Computed values

compound  system  functional  remark  result
unsupported (111) nanosheet comprising 3 cationic layers of orthorhombic Pca21-Hf0.5Zr0.5O2  polar axis along c, alternating Hf and Zr planes, clean surfaces  r²SCAN+rVV10  not checked against measurements  mean bond distance from O to its 2 nearest-neighbor cations at the surface the polarization points away from 1.99 Å; mean net atomic charge from Bader analysis for oxygen bonded to 2 cations on the face at the negative end of the polarisation -1.25 e; mean bond distance from O to its 3 nearest-neighbor cations at the surface the polarization points away from 2.15 Å; mean net atomic charge from Bader analysis for oxygen bonded to 3 cations on the face at the negative end of the polarisation -1.34 e; mean bond distance from O to its 4 nearest-neighbor cations at the surface the polarization points away from 2.20 Å; mean net atomic charge from Bader analysis for oxygen bonded to 4 cations on the face at the negative end of the polarisation -1.34 e
unsupported (010) nanosheet comprising 2 cationic layers of orthorhombic Pca21-ZrO2  polar axis along c, clean surfaces  r²SCAN+rVV10  not checked against measurements; the film left that phase as it relaxed, and what it became depends on the search  average bond length of 2-fold coordinated surface O 2.02 Å; average net atomic charge (Bader) of surface oxygen with 2 cation neighbors -1.28 e; average bond length of 3-fold coordinated surface O 2.09 Å; average net atomic charge (Bader) of surface oxygen with 3 cation neighbors -1.32 e
freestanding (001)-oriented tetragonal HfO2 (P42/nmc) thin film with a thickness of 8 cation layers  hkl for a 3.6 × 3.6 × 5.2 Å cell, adsorbate-free, in-plane cell optimized, areas quoted as cleaved  r²SCAN+rVV10  not checked against measurements; the film left that phase as it relaxed, and what it became depends on the search  average bond length of 2-fold coordinated surface O 1.97 Å; average net atomic charge (Bader) of surface oxygen with 2 cation neighbors -1.24 e; average bond length of 4-fold coordinated surface O 2.20 Å; average net atomic charge (Bader) of surface oxygen with 4 cation neighbors -1.36 e